manganese fluoride MnF₄ (P4₃32), temperature: 300 by Boltzmann equation in r²SCAN+U → ratio of the best direction's lattice thermal conductivity to the worst's at 300 K by the Boltzmann equation in r2SCAN+U 1.00, mean width of the phonons, as a share of their frequency, at 300 K by the Boltzmann equation in r2SCAN+U 2.6 %, share of the lattice thermal conductivity that is tunnelling between modes at 300 K by the Boltzmann equation in r2SCAN+U 25 %